First-principles data

4H-SiC in P63mc, +3% shear strain between [1-100] and [11-20] by hybrid DFT (HSE06) → m$_e$* 0.34 m_e [measured: unstrained SiC (4H, P63mc): electron mass 0.36 m_e (conductivity)]
rhombohedral La$_2$MgO$_6$Si in R-3 by hybrid DFT (HSE06) → m$_e$* 0.70 m_e
orthorhombic Ge$_2$HfO$_8$Si in Cmmm by LAK → m$_e$* 0.37 m_e
hcp Ar in P6$_3$/mmc by r²SCAN+D3(BJ) → m$_e$* 0.57 m_e [measured: Ar (solid, Fm-3m): electron mass 0.45 m_e (from Wannier series of CH3I impurity, impurity exciton spectra)]
C12H16NiO2S8 in P-1, at 2 GPa by r²SCAN+D3(BJ) (remark: doubtful) → m$_e$* 1.98 m_e
monoclinic Ba$_2$O$_8$Si$_3$ in P2$_1$ by r²SCAN+D3(BJ)-ATM → m$_e$* 0.47 m_e
wolframite-type MgO$_4$W in P2/c, -0.5% biaxial strain in the (001) plane by hybrid DFT (HSE06) → m$_e$* 2.31 m_e
monoclinic Pt$_2$Se$_6$Zr in C2/m by DFT (LDA) → m$_e$* 0.50 m_e
monoclinic Al$_2$CdO$_4$ in P2$_1$/m, +2% biaxial strain in the (001) plane by DFT (PBEsol) → m$_e$* 0.33 m_e
monoclinic Ba$_2$BiMg$_2$P$_2$SbSr$_2$ in Cm by DFT (r2SCAN) (remark: doubtful) → m$_e$* 0.23 m_e
cubic C$_{12}$O$_{12}$Ru$_4$S$_4$ in I-43m, at 4.5 GPa by hybrid DFT (HSE06) → m$_e$* 2.15 m_e
HfS2O6 in P-3m1 by optB88-vdW → m$_e$* 0.82 m_e
monoclinic C$_{34}$H$_{16}$ in P2$_1$/c by PBEsol+D3(BJ) → m$_e$* 1.46 m_e
SnBr2I2 in C2/c, at 1.5 GPa by rev-vdW-DF2 (remark: doubtful) → m$_e$* 1.32 m_e
orthorhombic ordered Mg$_{0.75}$Cd$_{0.25}$F$_2$ in Cmmm, +1.5% biaxial strain in the (100) plane by DFT (LDA) → m$_e$* 0.54 m_e
tetragonal Bi$_2$CsMg$_4$Sb in P4/mmm by mBEEF → m$_e$* 0.28 m_e
cubic Cl$_6$SnTl$_2$ in Fm-3m by DFT (PBEsol) → m$_e$* 0.42 m_e
tetragonal AlCs$_2$H$_5$ in P4/mmm by DFT (r2SCAN) → m$_e$* 0.60 m_e
orthorhombic GaInN$_3$Y in Imm2 by DFT (r2SCAN) → m$_e$* 0.12 m_e
monoclinic As$_2$Be in C2/c, +0.8% biaxial strain in the (001) plane by LAK → m$_e$* 0.28 m_e
tetragonal ordered Cs$_{0.5}$K$_{0.5}$HBr$_2$ in I422 by OFR2 → m$_e$* 0.37 m_e
HfPt2Se3Te3 in P31m by r²SCAN+D3(BJ) → m$_e$* 0.54 m_e
4H-GeC in P63mc, -4.5% uniaxial strain along [0001] by GFN1-xTB (tight binding) → m$_e$* 0.37 m_e
tetragonal ordered Mg$_{0.4}$Hg$_{0.6}$S in I-4m2 by rSCAN → m$_e$* 0.15 m_e
monoclinic AsIr$_2$S$_2$Sb in P2$_1$, +4.5% shear strain between [100] and [010] by DFT (PBEsol) (remark: doubtful) → m$_e$* 0.65 m_e
orthorhombic ordered Li$_4$Sn$_{0.5}$Ge$_{0.5}$O$_4$ in Amm2, +4.5% shear strain between [010] and [001] by PBEsol+D3(BJ) → m$_e$* 0.58 m_e
orthorhombic AlAs$_2$Ga$_2$P in Imm2 by rSCAN (remark: doubtful) → m$_e$* 0.36 m_e
orthorhombic ordered Ba$_{0.5}$Sr$_{0.5}$ZrO$_3$ in Amm2 by DFT (PBEsol) (remark: doubtful: the result may have an error that comes from the set-up or the analysis) → m$_e$* 0.58 m_e
BaIn2B2O7 in Cmcm by DFT (r2SCAN) → m$_e$* 0.45 m_e
monoclinic O$_2$Sc in C2/m, -2.4% biaxial strain in the (001) plane by DFT (PBEsol) → m$_e$* 1.44 m_e
trigonal Br$_6$Ca$_6$O$_2$S in P-31m by r²SCAN+D3(BJ) → m$_e$* 0.81 m_e
orthorhombic AgAu$_3$Bi$_4$O$_8$ in Imm2 by DFT (LDA) → m$_e$* 0.36 m_e